Task: estimate the PBEsol on HSE06 geometries result for Hf on Al's site next to Hf on Al's site in wurtzite AlN (space group P63mc) (charge +1, spin 1/2, about Cs symmetry, nucleus: Al with 4 N at 1.85 to 1.90 Å, 3.24 Å from the atom with the most spin).
Answer: ²⁷Al nuclear quadrupole coupling constant (NQCC) -3.65 MHz and Voronoi spin population of the atom 0.008 electrons